{"formula": "RhNb6Ta", "sg": "Amm2", "xc": "r²SCAN", "electrons per atom (filled shells, Ta 5d)": 3.9, "band centre from the Fermi level (filled shells, Ta 5d) [eV]": -2.02, "electrons per atom (filled shells, Nb 4d)": 4.2, "band centre from the Fermi level (filled shells, Nb 4d) [eV]": -1.88, "electrons per atom (filled shells, Rh 4d)": 8.2, "band centre from the Fermi level (filled shells, Rh 4d) [eV]": -3.17}
{"formula": "Cu3Te2S2", "sg": "C2/m", "xc": "r²SCAN", "interband ε2 (0.5 eV)": 24, "interband ε2 (0.75 eV)": 21, "interband ε2 (1 eV)": 20, "interband ε2 (1.25 eV)": 22, "interband ε2 (1.5 eV)": 21, "interband ε2 (2 eV)": 17}
{"formula": "RhNi3Ca2Sb4", "sg": "P-4m2", "xc": "r²SCAN", "mean Bader basin volume (Ca) [Å³]": 14.2, "mean Bader basin volume (Ni) [Å³]": 16.2, "mean Bader basin volume (Rh) [Å³]": 21.6, "mean Bader basin volume (Sb) [Å³]": 25.6}
{"formula": "VYSeS3", "sg": "P-1", "xc": "r2SCAN+rVV10", "band centre from the valence band top (filled shells, S 3p) [eV]": -2.46}
{"formula": "C8H12S2", "sg": "Cmce", "xc": "r2SCAN+rVV10 shifted to the HSE06 gap", "onset of direct absorption at 1 per μm [eV]": 4.86, "calculated onset above band gap [eV]": 0.58, "onset of direct absorption at 10 per μm [eV]": 5.07, "direct absorption at 589 nm [per μm]": 0.00, "efficiency of an ideal solar cell 0.5 μm thick by direct absorption [%]": 0.0}
{"formula": "Sr3Ta2MoO9", "sg": "P-3m1", "xc": "r2SCAN+U", "sizes of spin moments (with spin-orbit coupling, Mo) [μB]": 1.51, "net spin moment (with spin-orbit coupling) [μB per formula unit]": 2.02}
{"formula": "TaSBr", "sg": "F-43m", "xc": "r²SCAN", "net spin moment (with spin-orbit coupling) [μB per formula unit]": 0.48}
{"formula": "CoMnZrHf", "sg": "P4mm", "xc": "r²SCAN", "nearest neighbours (Hf–Co) [Å]": 2.72, "nearest neighbours (Zr–Co) [Å]": 2.81, "nearest neighbours (Hf–Mn) [Å]": 2.84}
{"formula": "IrGdGe", "sg": "Pnma", "xc": "r²SCAN", "quadrupole coupling size (Ge) [MHz]": 19.9, "highest NQR line (Ge) [MHz]": 3.31}
{"formula": "BiPdSr", "sg": "P6_3/mmc", "xc": "r2SCAN+rVV10", "magnetisation [T]": 0.021, "spin polarisation at Fermi level [%]": -37}
{"formula": "Rb2ReI2Br4", "sg": "I4/m", "xc": "r2SCAN+rVV10", "hole mass (in the ab plane) [m_e]": 1.5}
{"formula": "V2ZnMgBaO8", "sg": "Iba2", "xc": "r²SCAN", "volume [Å³ per atom]": 12.5}
{"formula": "Y6Si2TeSe3", "sg": "C2/m", "xc": "r2SCAN+rVV10", "plasma frequency [eV]": 3.56, "rms Fermi velocity [×10⁵ m/s]": 6.62, "resistivity times mean free path [×10⁻¹⁶ Ω m²]": 26.4, "lowest plasma frequency [eV]": 2.99, "highest plasma frequency [eV]": 3.95, "resistivity times mean free path along best axis [×10⁻¹⁶ Ω m²]": 21.7}
{"formula": "h-ScFeO3", "xc": "r2SCAN+U shifted to the HSE06 gap", "onset of direct absorption at 1 per μm [eV]": 3.05, "calculated onset above band gap [eV]": 0.02, "onset of direct absorption at 10 per μm [eV]": 4.35, "direct absorption at 589 nm [per μm]": 0.00, "efficiency of an ideal solar cell 0.5 μm thick by direct absorption [%]": 4.0}
{"formula": "LaPt2In3", "sg": "P6/mmm", "xc": "r²SCAN", "states at the Fermi level [per eV per atom]": 0.42}
{"formula": "UK2O2F4", "sg": "C2/m", "xc": "r²SCAN", "field gradient Vzz (O) [×10²¹ V/m²]": 1.08, "field gradient's asymmetry (O)": 0.31, "quadrupole coupling size (O) [MHz]": 0.671, "highest NQR line (O) [MHz]": 0.198, "field gradient Vzz (F) [×10²¹ V/m²]": -3.29, "field gradient's asymmetry (F)": 0.97}